Calculated properties

Calculations on bulk layered hexagonal (P63/mmc) AlN with r2SCAN+rVV10 (remark: not checked against measurements) yield a volume per cation of 19.31 Å³ and a total energy minus that of bulk wurtzite (B4, P63mc) of 211.8 meV per cation.
With r2SCAN+rVV10, we obtain for bulk tetragonal (P42/nmc) ZrO2 (remark: not checked against measurements) a volume per cation of 33.62 Å³ and an E − E(bulk monoclinic P21/c) of 60.9 meV per cation.
With r2SCAN+rVV10, we obtain for bulk polar orthorhombic (Pca21) HfO2 (remark: not checked against measurements) a volume per cation of 33.00 Å³ and an E − E(bulk monoclinic P21/c) of 44.8 meV per cation.
With r2SCAN+rVV10, we obtain for bulk rock salt (Fm-3m) MgO (remark: not checked against measurements) a volume per cation of 18.35 Å³.